formula, space group, system, method, volumetric change [%]
Sr2ZrRuO6, P4/mmm, at 8 GPa, GGA-PBE, -4.759
Sr2HfZrO6, P4/mmm, at 6 GPa, GGA-PBEsol, -3.227